First-principles data

According to rev-vdW-DF2, the step CoCl$_2$* + H* → CoCl* + HCl* on CoSi$_2$(111) with Si termination (remark: this method puts whole depositions too far uphill) has a reaction energy (each species adsorbed separately) of 1.02 eV.

According to rev-vdW-DF2, F_Si in TiSi(210) (top surface layer, Si/Ti-terminated) (axes b < c < a, F relaxes off the site) (remark: this method missed its lab check on pure metals) has a substitution energy (F taken from gaseous HF minus ½ H2, Si returned to solid Si) of -0.20 eV and a segregation energy (from the like site 5.0 Å deep, negative if this site is favored) of -1.62 eV.

According to rev-vdW-DF2 on r2SCAN+rVV10 geometries, the reaction Si-F + NH3 → Si-NH2 + HF of one molecule with one Si-F bond in fluorosilicate glass (SiOF) with 7% F (modelled as Si36F8O68) (at one 1.58 Å bond picked as typical, with the attacked Si bonded to F at 1.58, O at 1.61, O at 1.61 and O at 1.61 Å, and the leaving F to 1 Si) (remark: the same calculation in r2SCAN+rVV10 missed its lab check on reaction energies; the glass is a bond-switching model) has a reaction energy (from the free gas and the empty glass, with the by-product removed to the gas, negative if favourable) of 0.66 eV.

At the HSE06 ΔSCF level, an added F atom (bonded to 1 Si at 1.58 Å; 0.6 Å into the amorphous SiO2 from the interface) at a Si dangling bond (backed by three C) with added F (charge +1; spin moment 1 μB; at the interface) in a stack of SiO2 on 4H-SiC(11-20) (remark: atoms' shifts narrowly missed their lab check; one small model of the interface; the mean of any spin-split line; includes a wider rearrangement of the stack) shows a core-level F 1s binding energy (from the valence band maximum of 4H-SiC, calibrated to one measured line) of 684.65 eV.

At the r2SCAN+rVV10//rev-vdW-DF2 level, the loss of one H atom from adsorbed CH$_3$CHCHC to the Rh(111) surface, leaving CH$_3$CCHC* and H* (remark: the same calculation in rev-vdW-DF2 missed its lab check; the slab's lower magnetic state isn't used) shows an activation barrier from the adsorbed reactant of 0.50 eV.

At the r2SCAN+rVV10 level, the reaction O-H* + Ru(tmm)(CO)3 → O-Ru(CO)3(tmm·H)* (Ru(tmm)(CO)3 = tricarbonyl(trimethylenemethane)ruthenium) at a full inhibitor layer of 3-hexyne (bound by hexyne + H* → C6H11*; 2.5 per nm²) on amorphous HfO2 with 6.7 OH per nm² (1.19 nm² cell) (remark: not checked against measurements; one patch of a glass that a learned potential made) shows a transition-state energy (relative to the separated reactants) of 2.03 eV, an activation barrier (from the adsorbed state) of 2.65 eV, a shift of the transition-state energy by the inhibitor (inhibited less uninhibited surface, each at its best site) of 1.74 eV and a reaction energy (from the separated reactants to the adsorbed products) of 0.74 eV.

At the ωB97X-D3(BJ) level, gaseous SiOFBr⁺ (doublet, cation of: bromofluorooxosilicon) shows a Si-O distance of 1.616 Å, a Si-F distance of 1.536 Å, a Si-Br distance of 2.074 Å, a Br-Si-F angle of 125 degrees, a Br-Si-O angle of 120 degrees and a F-Si-O angle of 116 degrees.

According to transition-state theory on HSE06-D3(BJ)//r2SCAN+rVV10, the reaction O-[C3H9Si]* + Si2Cl6 → O-Si(SiCl3)Cl2* + [C3H9Si]Cl at a full inhibitor layer of (dimethylamino)trimethylsilane (bound by SiMe3(NMe2) + H* → SiC3H9* + C2H7N; 2.8 per nm²), less one molecule per cell, on a-SiO$_2$ (4.1 OH/nm²) (10 Pa gas pressure, 1.45 nm² cell) (remark: not checked against measurements; a higher saddle may lie on the way; one patch of a glass that a learned potential made; the slab has a lower form; with estimated vibrations) has a log10 of the net rate per site in s⁻¹, ignoring competing reactions (250 °C) of -20.2, a log10 of the net rate per site in s⁻¹, ignoring competing reactions (400 °C) of -16.0 and a log10 of the net rate per site in s⁻¹, ignoring competing reactions (550 °C) of -13.3.